First-principles data

Within PET-OMat-S (machine-learned potential), Al$_9$Ni$_5$Co [R3, #146] is found to have an average volume per atom of 13.8 Å³/atom.
Within r2SCAN meta-GGA, Bi$_6$Ca$_8$Sr [R$\bar{3}$, #148] (remark: doubtful: it includes the strain energy of another functional's geometry) is found to have a formation energy from the elements of -1.04 eV/atom.
Within HSE06 hybrid DFT, Zr$_5$C$_4$N [Immm, #71] is found to have a calculated bandgap energy of 0.00 eV.
Within HSE06 hybrid DFT, Hg$_3$Ce [P6$_3$/mmc, #194] is found to have a calculated bandgap energy of 0.00 eV.